Simulation summary

rev-vdW-DF2 gives atomic B on the Pt(111) surface (2.1 B atoms/nm², most stable site) a maximum displacement of the host atoms of 0.13 Å and a deformation energy E_def of the host lattice of 0.19 eV.
rev-vdW-DF2 predicts that the transition state for diffusion of O into the Cu(110) surface (1.8 O atoms/nm², between its most stable site on the surface and that up to 2.15 Å deep) has a maximum displacement of the host atoms of 1.16 Å and a deformation energy E_def of the host lattice of 1.38 eV.
rev-vdW-DF2 predicts that the transition state for inward diffusion of O at NiAl(110) with mixed Al/Ni termination (the most weakly bound atom of an adsorbed layer of 10.0 O atoms/nm² (7 per cell), with the others left on the surface, between its most stable site up to 2.15 Å deep and that 2.15 to 4.3 Å deep) has a maximum host-atom displacement induced by all O atoms in the cell of 1.28 Å and a total host strain energy E_strain from all O atoms in the cell of 4.46 eV.
rev-vdW-DF2 gives subsurface interstitial O under the ferromagnetic Co(0001) surface (2.1 O atoms/nm², most stable site up to 2.15 Å deep) a maximum displacement of the host atoms of 0.28 Å and a deformation energy E_def of the host lattice of 1.15 eV.
rev-vdW-DF2 predicts that the H/Mo(110) penetration TS (the most weakly bound atom of an adsorbed layer of 14.3 H atoms/nm² (8 per cell), with the others left on the surface, between its most stable site on the surface and that up to 2.15 Å deep) (remark: the saddle leads to a state with another adatom moved) has a maximum host-atom displacement induced by all H atoms in the cell of 0.21 Å and a total host strain energy E_strain from all H atoms in the cell of 0.49 eV.
rev-vdW-DF2 predicts that O absorbed interstitially just under the (110) surface of W (1.8 O atoms/nm², most stable site 2.15 to 4.3 Å deep) has a maximum displacement of the host atoms of 0.36 Å and a deformation energy E_def of the host lattice of 1.61 eV.
rev-vdW-DF2 predicts that the transition state for diffusion of B into the Al-terminated θ-CuAl2(001) surface (1.4 B atoms/nm², between its most stable site up to 2.15 Å deep and that 2.15 to 4.3 Å deep) has a maximum displacement of the host atoms of 0.55 Å and a deformation energy E_def of the host lattice of 0.90 eV.
rev-vdW-DF2 gives atomic H on the Al/Rh-terminated RhAl(110) surface (the most weakly bound atom of an adsorbed layer of 10.6 H atoms/nm² (8 per cell), with the others left on the surface, most stable site) a maximum host-atom displacement induced by all H atoms in the cell of 0.10 Å and a total host strain energy E_strain from all H atoms in the cell of 0.36 eV.
rev-vdW-DF2 predicts that the C/Rh(100) penetration TS (1.7 C atoms/nm², between its most stable site on the surface and that up to 2.15 Å deep) has a maximum displacement of the host atoms of 0.95 Å and a deformation energy E_def of the host lattice of 1.49 eV.
rev-vdW-DF2 predicts that atomic O on the Al-terminated Al3Ti(110) surface (the most weakly bound atom of an adsorbed layer of 5.7 O atoms/nm² (4 per cell), with the others left on the surface, most stable site) (remark: metastable, as a structure with another adatom moved lies lower) has a maximum host-atom displacement induced by all O atoms in the cell of 0.30 Å and a total host strain energy E_strain from all O atoms in the cell of 0.75 eV.
rev-vdW-DF2 predicts that atomic F on the Si-terminated C54-TiSi2(111) surface (axes a < b < c, the most weakly bound atom of an adsorbed layer of 4.4 F atoms/nm² (3 per cell), with the others left on the surface, most stable site) (remark: the clean surface is partly reconstructed; metastable, as a structure with another adatom moved lies lower) has a maximum host-atom displacement induced by all F atoms in the cell of 0.31 Å and a total host strain energy E_strain from all F atoms in the cell of 0.47 eV.
rev-vdW-DF2 predicts that subsurface interstitial H under the stepped Ru(10-15) surface (1.0 H atoms/nm², most stable site 2.15 to 4.3 Å deep) has a maximum displacement of the host atoms of 0.05 Å and a deformation energy E_def of the host lattice of 0.11 eV.
rev-vdW-DF2 predicts that the transition state for diffusion of C into the Pd(111) surface (1.7 C atoms/nm², between its most stable site up to 2.15 Å deep and that 2.15 to 4.3 Å deep) has a maximum displacement of the host atoms of 0.23 Å and a deformation energy E_def of the host lattice of 0.71 eV.
rev-vdW-DF2 gives atomic N on the Ir(111) surface (the most weakly bound atom of an adsorbed layer of 10.3 N atoms/nm² (6 per cell), with the others left on the surface, most stable site) (remark: metastable, as a structure with two adatoms bonded lies lower) a maximum host-atom displacement induced by all N atoms in the cell of 0.20 Å and a total host strain energy E_strain from all N atoms in the cell of 0.98 eV.
rev-vdW-DF2 gives N* on Al-terminated RuAl(100) (the most weakly bound atom of an adsorbed layer of 9.8 N atoms/nm² (7 per cell), with the others left on the surface, most stable site) a maximum host-atom displacement induced by all N atoms in the cell of 0.46 Å and a total host strain energy E_strain from all N atoms in the cell of 5.13 eV.
rev-vdW-DF2 predicts that the transition state for diffusion of O into the Si-terminated Mo3Si(110) surface (the most weakly bound atom of an adsorbed layer of 4.4 O atoms/nm² (3 per cell), with the others left on the surface, between its most stable site on the surface and that up to 2.15 Å deep) (remark: the saddle leads to a state with a displaced host atom) has a maximum host-atom displacement induced by all O atoms in the cell of 1.49 Å and a total host strain energy E_strain from all O atoms in the cell of 3.13 eV.